## CuPt-ordered GaAs₀.₅Sb₀.₅, neutral Va_{As} defect, 28 atoms/cell
DFT-PBEsol results
density of states within about 0.4 eV of the Fermi level: 0.231 states/eV per atom

## AgCuIn₄ [No. 97]
PBE+D3 results
density of states within about 0.4 eV of the Fermi level: 0.383 states/eV per atom

## η2-AlCu [C2/m], Sn substituting for Al (next to 6 Al and 6 Cu), 6.67% Sn
DFT-r2SCAN results
density of states within about 0.4 eV of the Fermi level: 0.197 states/eV per atom

## Mo₅Ge₃ [No. 140], In_{Ge} defect (next to 2 Ge and 8 Mo), with 16.7% indium
LDA (VWN) results
density of states within about 0.4 eV of the Fermi level: 0.633 states/eV per atom

## HfNbTi₂O₈ [No. 35], neutral Va_{Ti} defect (site 2 of 2), 24 atoms/cell
DFT-r2SCAN results
remark: doubtful
density of states within about 0.4 eV of the Fermi level: 0.311 states/eV per atom
spin polarisation near the Fermi level: -22.75 %

## EuGe2-type CaSi2 [P-3m1]
DFT-PBEsol results
density of states within about 0.4 eV of the Fermi level: 0.208 states/eV per atom

## YScIn₂N₄ [No. 123]
DFT (LDA) results
density of states within about 0.4 eV of the Fermi level: 0.025 states/eV per atom

## Pd₃Zn [No. 194]
DFT-PBE results
remark: doubtful
density of states within about 0.4 eV of the Fermi level: 0.863 states/eV per atom

## ZrCuSiAs [No. 129], neutral Cu_{Si} defect, 32 atoms/cell
DFT-PBE results
density of states within about 0.4 eV of the Fermi level: 0.235 states/eV per atom

## TiN, S_{N} defect, 1/16 substitution
DFT-PBE results
density of states within about 0.4 eV of the Fermi level: 0.435 states/eV per atom

## Li₂PtOsO₆ [No. 148], Ta_{Os} defect, 1/4 substitution
LAK results
density of states within about 0.4 eV of the Fermi level: 0.341 states/eV per atom

## β1-NiZn [P4/mmm]
MS2 results
density of states within about 0.4 eV of the Fermi level: 0.358 states/eV per atom